Simulation summary

| Crystal | Symmetry | System | Functional | Remark | Result |
|---|---|---|---|---|---|
| ScPd | - | (110) film, about 9 Å thick | DFT-HSE06 | - | density of states N(E) averaged over approximately EF ± 0.2 eV 0.612 states/eV per atom |
| GaCu2Ti | Fm-3m | (110)-oriented surface, slab thickness = 8.4 Å | HSE03 | - | density of states N(E) averaged over approximately EF ± 0.2 eV 0.426 states/eV per atom |
| AgPdSr2 | Fm-3m | (110)-oriented surface, slab thickness = 7.9 Å | DFT-r2SCAN | - | density of states N(E) averaged over approximately EF ± 0.2 eV 0.475 states/eV per atom |
| Al6Cu2AgNi | Cm | - | DFT-r2SCAN | - | density of states N(E) averaged over approximately EF ± 0.2 eV 0.245 states/eV per atom |
| Sc2Te | - | (100) film, about 8 Å thick, with Hf for the outermost Sc | DFT-r2SCAN | - | density of states N(E) averaged over approximately EF ± 0.2 eV 1.235 states/eV per atom |
| Fe2VSc | P4/mmm | (110)-oriented surface, slab thickness = 10.3 Å | DFT (LDA) | - | density of states N(E) averaged over approximately EF ± 0.2 eV 0.928 states/eV per atom |
| WCo2Ni | I4/mmm | (100) surface, 9.0 Å film | DFT-PBEsol | - | density of states N(E) averaged over approximately EF ± 0.2 eV 1.420 states/eV per atom |
| CoScBN | P4/nmm | - | DFT-r2SCAN | - | density of states N(E) averaged over approximately EF ± 0.2 eV 0.282 states/eV per atom |
| Ni2FeMn | Pmmm | - | DFT-PBEsol | not the ground state | density of states N(E) averaged over approximately EF ± 0.2 eV 1.264 states/eV per atom; ⟨vF⟩ 2.243 10⁵ m/s; spin polarization near EF 39.60 %; maximum atom-resolved spin moment 2.274 μB |
| TiZrHfTe6 | Cm | two-dimensional (2D) nanosheet, 2L | TASK | - | density of states N(E) averaged over approximately EF ± 0.2 eV 0.220 states/eV per atom |
| InTi3 | Fm-3m | (110)-oriented surface, slab thickness = 9.3 Å | v2-sregTM | doubtful: the cells may differ in a second way, such as a distortion that only some of them made, so their differences needn't come from the stated change | density of states N(E) averaged over approximately EF ± 0.2 eV 1.075 states/eV per atom; spin polarization near EF 8.57 %; maximum atom-resolved spin moment 0.999 μB |
| Ga3NiBa | I4mm | (100)-oriented surface, slab thickness = 4.4 Å | GAM | - | density of states N(E) averaged over approximately EF ± 0.2 eV 0.916 states/eV per atom |